Calculated properties

We ran r2SCAN on intermetallic Co2CuSn4 (C2/m) and found that its ρ_calc is 7.680 g/cc, its average nearest-neighbour interatomic distance is 2.560 Å, its length of lattice vector a is 11.65 Å, its b is 3.053 Å, its lattice constant c is 8.179 Å and its β (conventional cell) is 102.6 degrees.
When InGa3Sb2As2 (P3m1) is calculated with PET-OMAD-S (machine-learned potential), the mean atomic volume is 27 A^3/atom.
We ran r2SCAN+D3(BJ) on C20H16Br4FeS8Se8 (P-1) (under biaxial strain of -2.4% in the (010) plane) and found that its d_max from Fe to its first coordination shell is 2.382 Å and its relative change in the (010) interplanar spacing is 2.776 %.
When Pd5CuIn4 (P4/mmm) is calculated with PBEsol, the mean atomic volume is 16 A^3/atom.